Computed values

- K4CuF6 (potassium copper fluoride) (I4/mmm): HSE06 hybrid DFT computed VBM–CBM gap 2.76 eV
- Ba2IrPt2B2 (barium iridium platinum boride) (C2/m): r2SCAN meta-GGA net magnetic moment μ 0.00 μB per atom
- In4IBr3 (Pmm2): HSEsol V/N 32.2 Å³/atom
- Cu3PS4 (Pmn21): HSE06 hybrid DFT ΔH_f -0.40 eV atom⁻¹
- KIrTe2 (potassium iridium telluride) (R-3m): r2SCAN meta-GGA density 7.17 g/cm3, E_coh per atom 3.76 eV atom⁻¹
- NaCaCrH6 (sodium calcium chromium hydride) (F-43m): r2SCAN meta-GGA ΔH_f -0.36 eV atom⁻¹
- Lu2TeO6 (Aea2): HSE06 hybrid DFT V/N 12.7 Å³/atom
- RbLa2AgSe4 (rubidium lanthanum silver selenide) (R-3m): r2SCAN meta-GGA net magnetic moment μ 0.00 μB per atom